According to GGA-PBE, Zn2HgSTe2 (P3m1) has a bulk modulus of 43 GPa.

According to GFN1-xTB (tight binding), SnGe (P6_3/mmc, no. 194) (remark: doubtful: it relaxed to a cell whose proportions differ from the given one's by over 8%) has a bulk modulus of 98 GPa.

According to PET-MAD-S 1.6 (machine-learned potential), V3GeTe5Se (Fmm2, no. 42) has a bulk modulus of 85 GPa.

According to PET-OMat-S (machine-learned potential), CrFe3O6 (R3, no. 146) has a bulk modulus of 190 GPa.

According to MACE-MPA-0 (machine-learned potential), ReFe3N (Pm-3m) has a bulk modulus of 194 GPa.

At the SevenNet-l3i5 (machine-learned potential) level, Cd4AlVO8 (P2/m, no. 10) shows a bulk modulus of 132 GPa.

According to PET-OMat-S (machine-learned potential), CrWMoC2 (R3m, no. 160) has a bulk modulus of 275 GPa.

At the GGA-PBE level, NaAgTe (P4/nmm) shows a bulk modulus of 29 GPa.

At the SevenNet-l3i5+D3(BJ) (machine-learned potential) level, In3GaSe3S (P3m1) shows a bulk modulus of 29 GPa.

At the PET-OMat-S (machine-learned potential) level, β-NiMn shows a bulk modulus of 163 GPa.

At the SevenNet-l3i5 (machine-learned potential) level, Mn3Co3Sn2 (P4mm) (remark: not the ground state) shows a bulk modulus of 36 GPa.

At the PET-OMat-S (machine-learned potential) level, cubic ZnSe shows a bulk modulus of 56 GPa. As measured, it has a bulk modulus of 62 GPa (zincblende, ultrasonic).